InSe, nanosheet by HSE06 => computed direct gap Eg,dir 2.644 eV
Hf2Ti2VSi3 (Pm), +1.5% biaxial strain in the (010) plane by PBE => longest Hf–X distance (X = first-shell neighbor) 2.948 angstrom, strain component in the direction normal to (010) -1.599 %